Within a search for hops corrected in HSE06 (with a learned potential, which alone relaxed some or all structures), NaTlO2 in R-3m (ion: Cu, by: interstitial, directions: 1) is found to have a migration barrier for interstitial Cu along the easiest path, by HSE06 of 0.24 eV.

O3SiZn in #67 was studied in HSE06 (on a learned potential's structures, which DFT didn't relax again where its forces were small, with any size correction from that potential's own relaxations, and in HSE06's lattice), where its migration barrier for interstitial Cu along the easiest path, by HSE06 equals 0.169 eV.